DFT results

[SevenNet-l3i5 (machine-learned potential)] Cd1 Mg1 O3 Zn1 (P-3m1, #164), biaxially strained by +2% in the (11-20) plane, cell otherwise fixed: energy relative to the unstrained cell = 9.160 meV/atom, mean in-plane stress, positive in tension = 6.324 GPa
[PBE+D4] In2 La1 N3 (P-3m1, #164), P-3m1-type order, 17% pairs of dissimilar atoms (remark: doubtful: it includes the strain energy of another functional's geometry): energy relative to the P-3m1 order with 33% unlike pairs = 31.15 meV/atom
[DFT (PBEsol)] lanthanum yttriate (LaYO3) (R3c, #161): density = 5.947 g/cm³, mean distance to the nearest neighbour = 2.255 Å, lattice constant a = 5.969 Å, lattice constant c = 14.98 Å, mean distance from the La site to its 6 nearest neighbours = 2.449 Å
[DFT (PBE)] C1 N2 Nb4 Si1 (C2/m, #12): calculated band gap = 0.0 eV
[HSE06@PBE] GeSe, sheet: calculated band gap = 1.3 eV
[DFT-LDA] MnBr2 (R-3m) (remark: not the ground state): shear modulus (Hill average) = 12.67 GPa, Young's modulus (Hill average) = 33.02 GPa, elastic constant C11 = 66.73 GPa, elastic constant C12 = 23.24 GPa, elastic constant C13 = 14.19 GPa, elastic constant C33 = 32.93 GPa
[GFN1-xTB (tight binding)] ordered Ge0.9Si0.1 (I-4m2, #119): bulk modulus = 69 GPa
[DFT (r2SCAN)] Co7 Pd6 Pt1 (P4/mmm, #123): density of states within about 0.4 eV of the Fermi level = 0.865 states/eV per atom, spin polarisation near the Fermi level = -70.13 %, largest spin moment on one atom = 2.094 μB